Simulation summary

AlBN2 (No. 33) | r2SCAN | ρ_calc 3.43 g/cm3 | ΔE vs. competing phases 237 meV/atom | E_coh 6.11 eV per atom
BaCo3O6 (No. 63) | r²SCAN+rVV10 | enthalpy of formation -1.77 eV per atom
(11-22)-oriented AlB2-type ThNi2 surface, nonmagnetic calculation | r2SCAN | work function Φ 3.33 eV
Sb2TeSe2 (No. 160) | HSE06 | calculated electronic band gap 0.64 eV
Hf2BN (No. 63) | r2SCAN | ρ_calc 12.91 g/cm3 | ΔE vs. competing phases 63 meV/atom | E_coh 7.27 eV per atom | DOS(EF) 0.24 per eV per atom
CuPd(HCO3)(NO3)3 (No. 4) | r²SCAN+U+rVV10 | V/N 12.2 Å³ per atom
Cs2Sr3Ti4O11F2 (Fmm2), (100) surface | r2SCAN | specific surface energy 0.06 J/m^2
Ca6La6NiGe11 (No. 11) | r2SCAN | ρ_calc 5.21 g/cm3 | ΔE vs. competing phases 113 meV/atom | E_coh 4.25 eV per atom | DOS(EF) 0.55 per eV per atom
perovskite KMgF3 (Pm-3m), anion: F | r2SCAN | reaction energy for hydrolysis to HF 0.74 eV per H₂O
Rh3GaSb (No. 129), He in an interstitial position (He_i) | r2SCAN (remark: in a cell of 20 atoms) | binding energy Eb of one inserted He atom -1.37 eV | ΔV_rel(He_i) 3.4 Å3
Li2Cu2HgZnSn2S8 (No. 81) | HSE06 | calculated electronic band gap 1.83 eV
Ti3Au4C2 (No. 166) | r2SCAN | V/N 14.4 Å³ per atom